Within DFT-r2SCAN, an In atom (neighbours O at 2.08, 2.08, 2.09, 2.12 and 2.28 Å; nearest metal Ga at 3.00 Å; 2.53 Å from the defect) at an O vacancy holding two H (charge +1; as two H on metals; the missing O was bonded to 3 In and 1 Zn; nearest metals Zn at 1.7 Å, In at 2.3 Å, In at 2.3 Å, In at 2.5 Å and Zn at 3.0 Å) in amorphous InGaZnO4 (remark: a learned potential made the glass; the structure isn't a minimum in HSE06; this method's Ga and In couplings were 30 to 70% too small in two measured radicals; the isotropic part lacks core polarization; this form is never the stable one in HSE06) is found to have an isotropic part of the ¹¹⁵In hyperfine tensor of -24.1 MHz, a principal ¹¹⁵In hyperfine coupling constant of least magnitude of -20.6 MHz, an intermediate-magnitude principal value of the ¹¹⁵In hyperfine tensor of -25.5 MHz and a principal ¹¹⁵In hyperfine coupling constant of greatest magnitude of -26.2 MHz. Within r²SCAN + dilute-defect thermodynamics with r²SCAN vibrations, a Nb-on-Si antisite defect in niobium disilicide (P6222, no. 180) (remark: not checked against measurements) is found to have a base-10 logarithm of the equilibrium number of defects per lattice site at 400 °C in the stoichiometric compound of -24.7, a base-10 logarithm of the equilibrium number of defects per lattice site at 400 °C in off-stoichiometric material with 0.2 at.% excess niobium of -2.7 and a base-10 logarithm of the equilibrium number of defects per lattice site at 400 °C in off-stoichiometric material with 0.2 at.% excess silicon of -45.2.